Within vdW-DF, ReWS2TeSe (Pm) (remark: doubtful: it includes the strain energy of another functional's geometry) is found to have a ΔE_mix vs. Pm WReS2Se2 and Pm WReS2Te2 of -1.933 meV per atom.